Hf2Te2SeS7 [P1]; r2SCAN+D3(BJ) (remark: doubtful); mean electron mass 0.38 electron masses